Simulation summary

At the r2SCAN+rVV10 level, a polar Pca2_1 Hf0.5Zr0.5O2(001) slab between the (110) faces of two molybdenum electrodes shorted together (8 cation planes, ordered alloy film, bcc Mo strained in-plane to the film, monodomain with abrupt interfaces, P from cubic fluorite, up-polarized (bottom to top), one interstitial H between planes 2 and 3 of cations from the bottom, density one per 79 Å², neutral cell, planes numbered from the interface P points away from) (remark: not checked against measurements) shows a defect-induced Δ(E_band − EF) in cation plane 7 of -0.05 eV and a defect-induced Δ(E_band − EF) in cation plane 8 of -0.01 eV.

According to r2SCAN+rVV10, a capacitor at V = 0 (film: wurtzite Al0.67Sc0.33N (0001), both electrodes: TiN (111) with Ti termination) (8 cation planes thick, ordered alloy with zigzag chains of the rarer cation, rock-salt TiN strained to fit the film, abrupt single-domain model, polarized from bottom to top, with one added N atom in the top electrode, one per 55 Å², neutral cell, planes counted from the interface that the polarization points away from) (remark: not checked against measurements; the electrode is strained by up to 5.6%) has a defect-induced Δ(E_band − EF) in cation plane 7 of 0.02 eV and a defect-induced Δ(E_band − EF) in cation plane 8 of 0.03 eV.

At the r2SCAN+rVV10 level, a Pca2_1 ZrO2(001) ferroelectric capacitor with Co-terminated CoSi2(001) electrodes under short-circuit boundary conditions (8 cation planes thick, fluorite-type CoSi2 strained to fit the film, abrupt single-domain model, polarization counted from cubic fluorite, polarized from bottom to top, with one O moved from the film's outermost layer into the electrode at the top interface, one per 53 Å², neutral cell, planes counted from the interface that the polarization points away from) (remark: not checked against measurements) shows a defect-induced Δ(E_band − EF) in cation plane 7 of -0.15 eV and a defect-induced Δ(E_band − EF) in cation plane 8 of 0.01 eV.

At the r2SCAN+rVV10 level, a Pca2_1 HfO2(001) ferroelectric capacitor with RuAl(110) top and bottom electrodes in short circuit (8 cation planes thick, CsCl-type RuAl strained to fit the film, abrupt single-domain model, polarization counted from cubic fluorite, polarized from bottom to top, with one O moved from the film's outermost layer into the electrode at the bottom interface, one per 79 Å², neutral cell, planes counted from the interface that the polarization points away from) (remark: not checked against measurements) shows a defect-induced Δ(E_band − EF) in cation plane 7 of 0.01 eV and a defect-induced Δ(E_band − EF) in cation plane 8 of 0.00 eV.